When the H_{i}-O_{i} associate in HfO4Zr in No. 7 (polar orthorhombic phase, Hf and Zr in alternate (001) planes, charge +1, at a 3-fold site of O, C1 symmetry, atom: the defect's H, with 1 O and 1 Hf as neighbours) is calculated with DFT-r2SCAN, the on-site force constant along the stiffest axis (all other atoms fixed) is 45.9 eV/Å², the self-force constant along the middle principal axis with the rest of the lattice frozen is 3.14 eV/Å², the on-site IFC (softest axis, other atoms fixed) is 2.27 eV/Å² and the decrease in harmonic zero-point energy on replacing hydrogen with deuterium is 92 meV. When Si_{C} in 4H-CSi in No. 186 (4H polytype, charge 0, C3v symmetry, atom: the defect's Si, with 4 Si as neighbours) is calculated with DFT-r2SCAN, the on-site force constant along the stiffest axis (all other atoms fixed) is 28.8 eV/Å², the self-force constant along the middle principal axis with the rest of the lattice frozen is 27.8 eV/Å² and the on-site IFC (softest axis, other atoms fixed) is 27.7 eV/Å². When the V_{Hf}-H_{i} associate in monoclinic HfO2 in No. 14 (charge -1, at a 3-fold site of O, C1 symmetry, atom: the defect's H, with 1 O as neighbours) is calculated with DFT-r2SCAN (remark: the structure may be metastable in r2SCAN; the structure changed as it relaxed), the on-site force constant along the stiffest axis (all other atoms fixed) is 45.9 eV/Å², the self-force constant along the middle principal axis with the rest of the lattice frozen is 2.65 eV/Å², the on-site IFC (softest axis, other atoms fixed) is 1.59 eV/Å² and the decrease in harmonic zero-point energy on replacing hydrogen with deuterium is 89 meV. When Ge on Si's site next to interstitial Cl in diamond cubic Si in Fd-3m (charge +1, C1 symmetry, atom: the defect's Cl, with 2 Si as neighbours) is calculated with DFT-r2SCAN (remark: may depend on the cell's size and k-points), the on-site force constant along the stiffest axis (all other atoms fixed) is 21.5 eV/Å², the self-force constant along the middle principal axis with the rest of the lattice frozen is 6.82 eV/Å² and the on-site IFC (softest axis, other atoms fixed) is 0.93 eV/Å². We ran DFT-r2SCAN on the Ge_{Si}-H_{i} associate in quartz (O2Si) in No. 154 (charge -1, C1 symmetry, atom: the defect's H, with 1 O as neighbours) (remark: the structure may be metastable in r2SCAN) and found that its on-site force constant along the stiffest axis (all other atoms fixed) is 37.9 eV/Å², its self-force constant along the middle principal axis with the rest of the lattice frozen is 3.40 eV/Å², its on-site IFC (softest axis, other atoms fixed) is 2.16 eV/Å² and its decrease in harmonic zero-point energy on replacing hydrogen with deuterium is 87 meV. When Mg on Al's site next to interstitial H in alpha-Al2O3 in R-3c (charge +2, C1 symmetry, atom: the defect's H, with 1 O as neighbours) is calculated with DFT-r2SCAN, the on-site force constant along the stiffest axis (all other atoms fixed) is 34.2 eV/Å², the self-force constant along the middle principal axis with the rest of the lattice frozen is 5.67 eV/Å², the on-site IFC (softest axis, other atoms fixed) is 3.84 eV/Å² and the decrease in harmonic zero-point energy on replacing hydrogen with deuterium is 94 meV. We ran DFT-r2SCAN on P_{Si} in β-N4Si3 in No. 176 (charge +1, Cs symmetry, atom: the defect's P, with 4 N as neighbours) and found that its on-site force constant along the stiffest axis (all other atoms fixed) is 46.8 eV/Å², its self-force constant along the middle principal axis with the rest of the lattice frozen is 45.4 eV/Å² and its on-site IFC (softest axis, other atoms fixed) is 41.6 eV/Å². When the V_{N}-H_{i} associate in wurtzite GaN (charge 0, Cs symmetry, atom: the defect's H, with 2 Ga as neighbours) is calculated with DFT-r2SCAN, the on-site force constant along the stiffest axis (all other atoms fixed) is 11.7 eV/Å², the self-force constant along the middle principal axis with the rest of the lattice frozen is 2.42 eV/Å², the on-site IFC (softest axis, other atoms fixed) is 2.07 eV/Å² and the decrease in harmonic zero-point energy on replacing hydrogen with deuterium is 60 meV. When the S_{O}-Sn_{Zn} associate in B4 OZn (charge +2, C3v symmetry, atom: the defect's S, with 3 Zn and 1 Sn as neighbours) is calculated with DFT-r2SCAN (remark: further local modes may be missing), the on-site force constant along the stiffest axis (all other atoms fixed) is 13.8 eV/Å², the self-force constant along the middle principal axis with the rest of the lattice frozen is 11.3 eV/Å² and the on-site IFC (softest axis, other atoms fixed) is 11.3 eV/Å².